First-principles data

Ta solute at the (10-13)[1-210] STGB in hcp Ru, solute coverage 1.5 atoms/nm² by r²SCAN (remark: this method missed its lab check) => segregation energy at the most stable site, relative to the most stable site in bulk Ru (negative = bound) -0.58 eV
Te-doped GaN (P63mc, 2.78% of N sites substituted, 1.2×10²¹ cm⁻³), periodic neutral impurities, r2SCAN lattice of the undoped host, spin-orbit coupling neglected by r²SCAN (remark: not checked against measurements) => band velocity at the Fermi surface normalized to the undoped band's (corrected for the dopant array's band folding) 0.97, Bloch spectral weight of the unfolded band at the Fermi level E_F 86 %, Te contribution to the band at the Fermi level 0.6 %, Fermi-surface band character from the original atom on the dopant site, before substitution 1.8 %
gas-phase dissociation BH2(NHtBu)⁺ → BH2⁺ + NHtBu by ωB97M-V//ωB97X-D3(BJ) (remark: not checked against measurements) => 0 K dissociation energy 4.77 eV
the gas-phase reaction Ru(PhEt)(chd) → Ru(chd) + PhEt, PhEt: ethylbenzene, chd: 1,3-cyclohexadiene by a collision-limit estimate on PBE0-D3(BJ) (remark: not checked against measurements) => log₁₀ of the upper-bound high-pressure-limit rate coefficient in s⁻¹ at 200 °C -13.6, log₁₀ of the upper-bound high-pressure-limit rate coefficient in s⁻¹ at 300 °C -7.8, log₁₀ of the upper-bound high-pressure-limit rate coefficient in s⁻¹ at 400 °C -3.7
wurtzite AlN with Mg on 16.7% of the cation sites and Si on 16.7% of the cation sites, (0001) film at +2% biaxial strain, one quasi-random Al32Mg8Si8N48 cell by LDA (remark: the same calculation in r2SCAN+rVV10 missed its lab check) => ε_∞,⊥ 4.57, electronic contribution-only relative permittivity ε_∞,33, 3 ∥ c 4.75
ZrCp(NMe2)3 adsorbed on bare Ir(111), coverage 0.98 per nm², intact by r2SCAN+rVV10 (remark: at best metastable, as a reacted form is lower in r2SCAN+rVV10) => Q_Bader(adsorbate), net 0.34 e, adsorbate-induced work function change -2.26 eV
glassy InGaZnO4, O atom (bonded to 1 In, 1 Ga and 1 Zn; 2.44 Å from the defect) at an O vacancy (charge 0; the missing O was bonded to 2 Ga and 1 Zn; nearest metals Ga at 1.4 Å, Ga at 1.5 Å, Zn at 2.8 Å, In at 2.9 Å and In at 3.4 Å) by LAK on r2SCAN geometries (remark: such values missed their lab check; a learned potential made the glass; includes a lasting rearrangement of the glass) => ¹⁷O NMR quadrupolar coupling parameter C_Q 5.35 MHz
surface reaction CH2N_ads → HCN_ads + H_ads on single-crystal Co(0001) by RPBE//rev-vdW-DF2 => reaction barrier measured from the adsorbed reactant 0.93 eV
ZrB2 [P6/mmm, #191], copper in an interstitial position by r²SCAN (remark: not checked against measurements; may not be converged with the cell's size; it pushes an atom of B off its site) => solution energy of Cu relative to bulk Cu 6.57 eV
bare InP(110), surface In atom (bonded to 2 P, and to 2 O of the adsorbate; 0.2 Å below the adsorbate-free surface's top heavy atom) beside reacted O3 (split into 3 × O (on In and P)), coverage 0.68 per nm² by r2SCAN ΔSCF on r2SCAN+rVV10 geometries (remark: its lab check passed, but had no case like this; other products may be lower) => XPS chemical shift of In 3d5/2 from the substrate component 0.40 eV, initial-state contribution to the In 3d5/2 core-level shift relative to the substrate peak -0.04 eV, final-state term of ΔE_B(In 3d5/2) relative to the substrate peak 0.44 eV
the aqueous conversion of [Sc(HO2)3(H2O)3] (distorted dodecahedral, singlet, ligand bound by 3 O and 2 OH, protonated at O and coordinated O ×2) to [Sc(HO2)3(H2O)2] (pentagonal bipyramidal, singlet, ligand bound by 3 O and 2 OH, protonated at O and coordinated O ×2), balanced by liquid water; ligand, in any protonation state: peroxide by PBE0-D3(BJ)/SMD//B3LYP-D4 with no outer waters (remark: not checked against measurements) => standard Gibbs free energy change at 25 °C -8.0 kJ mol⁻¹
gas-phase DEA reaction SiClBr + e⁻ → SiBr + Cl⁻ by ωB97M-V//ωB97X-D3(BJ) (remark: not checked against measurements) => thermochemical threshold at 0 K 0.90 eV